DFT results

With LDA, we obtain for orthorhombic ScVSn2 (space group Pmn21) a net moment of 0.33 μB per atom.